Formula	Space group	Theory	11 component of the elastic stiffness tensor in Voigt notation [GPa]	12 component of the elastic stiffness tensor in Voigt notation [GPa]	13 component of the elastic stiffness tensor in Voigt notation [GPa]	22 component of the elastic stiffness tensor in Voigt notation [GPa]	23 component of the elastic stiffness tensor in Voigt notation [GPa]	33 component of the elastic stiffness tensor in Voigt notation [GPa]
orthorhombic RbBaMnO4	Pnma	r2SCAN+U	97.8	35.9	34.4	90.7	33.4	91.6